Computed values

[HSE06] wurtzite LiCl (10-10) surface, 10.2-Å-thick slab: computed Eg^dir = 7.054 eV; vs measured: bulk LiCl (NaCl structure, Fm-3m): band gap = 9.4 eV
[HSE06@PBE] Cs2S3 (cesium sulfide) in No. 36, (100) surface plane, 7.6-Å-thick slab: computed Eg^dir = 2.749 eV
[HSE06@PBE] YInSSe2 in R3m, sheet, 2 layers: computed Eg^dir = 2.054 eV
[RPBE] TlBiTe2 in R-3m: computed Eg^dir = 0.547 eV